r2SCAN+rVV10 with HSE06 band edges run on C18H6F6N2O4 (P2_1/c, #14), vacancy on the O sublattice, site 4e at 0.18 0.66 0.31 finished: number of unpaired electrons in the 0 charge state = 0.00, number of unpaired electrons in the -1 charge state = 1
r2SCAN with HSE06 band edges run on monoclinic hafnia, substitutional Cu impurity at the Hf site (remark: further charges may be stable) finished: number of unpaired electrons in the +3 charge state = 0.00, number of unpaired electrons in the +2 charge state = 1, number of unpaired electrons in the -2 charge state = 1, number of unpaired electrons in the -3 charge state = 0.00
r2SCAN with HSE06 band edges run on beta-Al2Ca3N4, vacancy on the Ca sublattice, site 4e at 0 0.1 0.25 finished: number of unpaired electrons in the -1 charge state = 1, number of unpaired electrons in the -2 charge state = 0.00
r2SCAN+rVV10 with HSE06 band edges run on C14H8Cu2N6O (C2/c, #15), vacancy on the C sublattice, site 8f at 0.05 0.29 0.44 (remark: further charges may be stable) finished: number of unpaired electrons in the 0 charge state = 0.00, number of unpaired electrons in the -1 charge state = 1
r2SCAN with HSE06 band edges run on SrHfO3 (Pnma), Co on Hf's site finished: number of unpaired electrons in the +2 charge state = 3, number of unpaired electrons in the +1 charge state = 2, number of unpaired electrons in the 0 charge state = 1, number of unpaired electrons in the -1 charge state = 0.00, number of unpaired electrons in the -2 charge state = 3, number of unpaired electrons in the -3 charge state = 2
r2SCAN+rVV10 with HSE06 band edges run on Al2SrSe4 (Cccm, #66), substitutional N impurity at the Se site, site 8l at 0.24 0.92 0 finished: number of unpaired electrons in the +1 charge state = 0.00, number of unpaired electrons in the 0 charge state = 1, number of unpaired electrons in the -1 charge state = 0.00
r2SCAN+rVV10 with HSE06 band edges run on dilithium naphthalenedicarboxylate (P2_1/c, #14), vacancy on the O sublattice, site 4e at 0.1 0.67 0.57 finished: number of unpaired electrons in the +1 charge state = 1, number of unpaired electrons in the 0 charge state = 0.00
r2SCAN with HSE06 band edges run on B-niobium(V) oxide (C2/c, #15), substitutional N impurity at the O site, site 8f at 0.11 0.45 0.97 finished: number of unpaired electrons in the +3 charge state = 0.00, number of unpaired electrons in the +2 charge state = 1, number of unpaired electrons in the +1 charge state = 0.00, number of unpaired electrons in the -1 charge state = 0.00
r2SCAN+rVV10 with HSE06 band edges run on SnNa2K3P3 (Cmce, #64), vacancy on the P sublattice, site 16g at 0.16 0.22 0.6 (remark: further charges may be stable) finished: number of unpaired electrons in the +2 charge state = 1, number of unpaired electrons in the +1 charge state = 0.00, number of unpaired electrons in the 0 charge state = 1
r2SCAN with HSE06 band edges run on Tb3CuSnS7 (P63), F on S's site, site 6c at 0.12 0.26 0.58 finished: number of unpaired electrons in the +1 charge state = 0.00, number of unpaired electrons in the 0 charge state = 1, number of unpaired electrons in the -1 charge state = 0.00
r2SCAN with HSE06 band edges run on Al7BN8 (Cm, #8), substitutional Cr impurity at the Al site, site 4b at 0.34 0.24 0.17 finished: number of unpaired electrons in the +3 charge state = 0.00, number of unpaired electrons in the +2 charge state = 1, number of unpaired electrons in the +1 charge state = 2, number of unpaired electrons in the 0 charge state = 3, number of unpaired electrons in the -1 charge state = 4
r2SCAN+rVV10 with HSE06 band edges run on ZnC6H2O4N2·2H2O (P-1, #2), substitutional S impurity at the O site, site 2i at 0.34 0.63 0.32 finished: number of unpaired electrons in the +1 charge state = 1, number of unpaired electrons in the 0 charge state = 0.00
r2SCAN+rVV10 with HSE06 band edges run on InAl2As3 (Cc), As on In's site finished: number of unpaired electrons in the +2 charge state = 0.00, number of unpaired electrons in the +1 charge state = 1, number of unpaired electrons in the 0 charge state = 0.00, number of unpaired electrons in the -1 charge state = 1, number of unpaired electrons in the -2 charge state = 0.00
r2SCAN with HSE06 band edges run on Cu2CdSnS4 (Pmn21), Sn vacancy finished: number of unpaired electrons in the -2 charge state = 2
r2SCAN+rVV10 with HSE06 band edges run on Ga2TeS4 (I4/m, #87), substitutional Br impurity at the S site (remark: further charges may be stable) finished: number of unpaired electrons in the +1 charge state = 0.00, number of unpaired electrons in the 0 charge state = 1, number of unpaired electrons in the -1 charge state = 0.00
r2SCAN with HSE06 band edges run on PtP2O6 (Pmna, #53), substitutional C impurity at the O site, site 4g at 0.25 0.35 0.25 (remark: further charges may be stable) finished: number of unpaired electrons in the 0 charge state = 2, number of unpaired electrons in the -1 charge state = 1, number of unpaired electrons in the -2 charge state = 0.00
r2SCAN with HSE06 band edges run on strontium magnesium molybdate (I4/m, #87), vacancy on the Mg sublattice (remark: further charges may be stable) finished: number of unpaired electrons in the +4 charge state = 0.00, number of unpaired electrons in the +3 charge state = 1, number of unpaired electrons in the +2 charge state = 0.00, number of unpaired electrons in the -2 charge state = 0.00
r2SCAN with HSE06 band edges run on ordered Sr0.2Ca0.8O (C2/m, #12), substitutional La impurity at the Ca site, site 4i at 0.4 0 0.6 (remark: further charges may be stable) finished: number of unpaired electrons in the +1 charge state = 0.00, number of unpaired electrons in the 0 charge state = 1
r2SCAN with HSE06 band edges run on TiHfBa2O6 (P4mm, #99), Hf-on-Ba antisite defect (remark: further charges may be stable) finished: number of unpaired electrons in the +2 charge state = 0.00, number of unpaired electrons in the +1 charge state = 1
r2SCAN+rVV10 with HSE06 band edges run on CdZn4Te4Se (Imm2), In on Cd's site finished: number of unpaired electrons in the +1 charge state = 0.00, number of unpaired electrons in the 0 charge state = 1, number of unpaired electrons in the -1 charge state = 0.00
r2SCAN+rVV10 with HSE06 band edges run on 2H-tungsten diselenide, substitutional Fe impurity at the W site finished: number of unpaired electrons in the +1 charge state = 1, number of unpaired electrons in the -1 charge state = 3, number of unpaired electrons in the -2 charge state = 4, number of unpaired electrons in the -3 charge state = 5
r2SCAN with HSE06 band edges run on TaRhSr4O8 (Cmmm, #65), substitutional La impurity at the Sr site, site 4i at 0 0.35 0 finished: number of unpaired electrons in the +1 charge state = 0.00, number of unpaired electrons in the 0 charge state = 1, number of unpaired electrons in the -1 charge state = 0.00
r2SCAN+rVV10 with HSE06 band edges run on Mg2SrSb2 (P-3m1, #164), Mg interstitial (remark: further charges may be stable) finished: number of unpaired electrons in the +2 charge state = 0.00, number of unpaired electrons in the +1 charge state = 1, number of unpaired electrons in the 0 charge state = 0.00
r2SCAN with HSE06 band edges run on 24R-silicon carbide, vacancy on the Si sublattice, site 3a at 0 0 0.71 finished: number of unpaired electrons in the +2 charge state = 0.00, number of unpaired electrons in the +1 charge state = 1, number of unpaired electrons in the -1 charge state = 3, number of unpaired electrons in the -2 charge state = 2
r2SCAN with HSE06 band edges run on cesium hexafluorohafnate (P-3m1, #164), F interstitial (remark: further charges may be stable) finished: number of unpaired electrons in the 0 charge state = 1, number of unpaired electrons in the -1 charge state = 0.00
r2SCAN with HSE06 band edges run on CaBi2Ta2O9 (Cmc21), Mn on Ta's site (remark: further charges may be stable) finished: number of unpaired electrons in the +1 charge state = 1, number of unpaired electrons in the -1 charge state = 3, number of unpaired electrons in the -2 charge state = 4, number of unpaired electrons in the -3 charge state = 5
r2SCAN with HSE06 band edges run on Hf3Ba2O8 (C2/m, #12), vacancy on the Hf sublattice, site 4h at 0 0.26 0.5 (remark: further charges may be stable) finished: number of unpaired electrons in the -4 charge state = 0.00
r2SCAN with HSE06 band edges run on Mg2Si2As3P (C2), Mg vacancy (remark: further charges may be stable) finished: number of unpaired electrons in the +2 charge state = 0.00, number of unpaired electrons in the 0 charge state = 0.00, number of unpaired electrons in the -1 charge state = 1, number of unpaired electrons in the -2 charge state = 0.00
r2SCAN with HSE06 band edges run on orthorhombic CaZrO3 (Pnma), Nb on Zr's site finished: number of unpaired electrons in the +1 charge state = 0.00, number of unpaired electrons in the 0 charge state = 1, number of unpaired electrons in the -1 charge state = 2, number of unpaired electrons in the -2 charge state = 3
r2SCAN with HSE06 band edges run on half-Heusler PtScSb, vacancy on the Pt sublattice (remark: further charges may be stable) finished: number of unpaired electrons in the 0 charge state = 0.00, number of unpaired electrons in the -1 charge state = 1
r2SCAN with HSE06 band edges run on Sr2Sc2B4O11 (P-1, #2), substitutional Li impurity at the Sr site (remark: further charges may be stable) finished: number of unpaired electrons in the 0 charge state = 1, number of unpaired electrons in the -1 charge state = 0.00
r2SCAN with HSE06 band edges run on AlZn2AgS4 (I-42m, #121), substitutional Mg impurity at the Al site finished: number of unpaired electrons in the +1 charge state = 0.00, number of unpaired electrons in the 0 charge state = 1, number of unpaired electrons in the -1 charge state = 0.00